- Al3AgZr4 (space group #47): PBEsol lowest zone-center optical phonon frequency (negative if imaginary) 75.50 1/cm, electron-phonon coupling constant λ 0.462, electron mean free path at room temperature 4.284 nm
- SnHgCuNaSe4 (space group #82): HISS mean atomic volume 27.3 Å³ per atom
- TaLaBa2O6 (space group #12), -1% biaxial strain in the (001) plane: LDA computed Eg^dir 3.631 eV
- In4BiNi (space group #123): PBEsol+DMFT computed electronic band gap 0.00 eV
- Bi2Au2Ba (space group #11): PET-OMat-S (machine-learned potential) (remark: without LO-TO splitting) top zone-centre optical mode 115 1/cm
- Sc2InN (space group P63/mmc): vdW-DF2 computed electronic band gap 0.00 eV
- AgSr2Ba2 (space group #123): r2SCAN electronic density of states near the Fermi level (within about 0.2 eV) 0.953 states/eV per atom, ħω_p (directional average) 2.452 eV, basal-plane Drude plasma energy ħω_p 2.439 eV, intraband plasma frequency ωp (E ∥ c) 2.479 eV, direction-averaged resistivity scaling figure of merit (ρ0λ) 32.02 10⁻¹⁶ Ω m², basal-plane resistivity scaling figure of merit (ρ0λ) 33.88 10⁻¹⁶ Ω m²
- Pb3Ca2O8 (space group #12), at 5 GPa: r2SCAN lowest zone-center optical phonon frequency (negative if imaginary) 71.40 1/cm, direction-averaged optical dielectric constant 4.203, mean long-wavelength refractive index 2.050
- Zn4SSe3 (space group #156), -1% biaxial strain in the (0001) plane: r2SCAN+SOC strain energy Es 1.943 meV per atom, avg. in-plane stress (+ = tension) -1.437 GPa
- PbSn3S3Se (space group #47): r2SCAN highest Γ-point phonon frequency of the simulation cell 222.4 1/cm
- Co4Cu3Ge2 (space group #164): PBEsol mean atomic volume 11.1 Å³ per atom
- RhNiZn2 (space group Fm-3m): HSE06 computed electronic band gap 0.00 eV
- Na2KP (space group #59): r2SCAN0 computed Eg^dir 1.784 eV
- CsRbMg2Cl6 (space group Fm-3m): r2SCAN crystallographic density Dx 3.104 g/cm3, nearest-neighbor distance averaged over all atoms 2.731 Å, lattice constant a 10.09 Å, mean separation ⟨d⟩ between rubidium and its 12 closest neighbors 3.566 Å, mean separation ⟨d⟩ between cesium and its 12 closest neighbors 3.566 Å
- SnIn2S (space group #122), +2.25% uniaxial strain along [110]: mBEEF strain energy Es 2.310 meV per atom, uniaxial stress (tension positive) 1.077 GPa
- CdPd7 (space group #225), +2.4% uniaxial strain along [110]: GFN1-xTB (tight binding) lowest zone-center optical phonon frequency (negative if imaginary) 60.51 1/cm
- AuNi2Pt3 (space group #123), at 5 GPa: HSE06 (remark: doubtful; without LO-TO splitting) top zone-centre optical mode 261 1/cm
- SrBi2ZrO6 (space group R3), at 2 GPa: PBEsol static k value 34.7
- Na2HgSnS4 (space group I-4): rev-vdW-DF2 direction-averaged hole mass mh (harmonic mean) 0.646 m_e
- Al2InSbAs2 (space group #71): r2SCAN heat of formation -0.11 eV per atom
- TiCaO3 (space group #148): HSE06 computed electronic band gap 5.42 eV; vs expt.: TiCaO3 (perovskite): band gap = 3.5 eV (approximate value)
- Zr3Sc3Ru2Pt4 (space group I4/mmm): SG4 electronic density of states near the Fermi level (within about 0.4 eV) 0.633 states/eV per atom
- MgZnYSi2 (space group Pmmm): HSE06 electronic density of states near the Fermi level (within about 0.4 eV) 0.256 states/eV per atom, highest Γ-point phonon frequency of the simulation cell 478.9 1/cm
- BiPbCsCl6 (space group #149): r2SCAN direction-averaged optical dielectric constant 2.885, mean long-wavelength refractive index 1.699, double refraction (ne − no) -0.163
- Au2YSi2 (space group #139), on the lattice of YFe2Si2: PET-OMAD-S (machine-learned potential) lowest zone-center optical phonon frequency (negative if imaginary) 107.7 1/cm
- ZrSnPt3Se10 (space group P3m1), at 3 GPa: LDA electronic density of states near the Fermi level (within about 0.4 eV) 0.219 states/eV per atom
- WHf3N4 (space group #65): MACE-MPA-0 (machine-learned potential) heat of formation -1.36 eV per atom
- Hf2SnSiO8 (space group #65), on the lattice of SnGe2SiO8: PBEsol computed Eg^dir 2.343 eV
- PbCd4S4Se (space group #160): WC mean atomic volume 27.0 Å³ per atom
- PbCaSr2Te4 (space group #10), +1% uniaxial strain along [001]: HSE06 computed electronic band gap 2.77 eV
- Ba2Te2SeS (space group P1), -1.2% biaxial strain in the (001) plane: MS0 mean atomic volume 36.8 Å³ per atom
- ScTaAl4 (space group F-43m): PET-MAD-S 1.6 (machine-learned potential) VRH shear modulus G 97.98 GPa, VRH-averaged elastic modulus E 234.7 GPa, elastic stiffness coefficient c11 263.9 GPa, elastic stiffness coefficient c12 62.00 GPa, elastic stiffness coefficient c44 96.03 GPa, Poisson's ratio νH in the Hill approximation 0.198